DFT results

Q: What does DFT-r2SCAN give for Al on Ti's site in a stack of monoclinic HfO2(010) between TiN(001) electrodes with 7.5 more O per nm² (in the electrode's outer plane at interface 1, at a site bonded to 5 N + 1 O, 9.4×10¹³ per cm²) (remark: one site in one model)?
A: The shortest interatomic distance from the Al atom to a bonded neighbor, O is 1.83 Å and the Bader charge on Al is 2.54 e.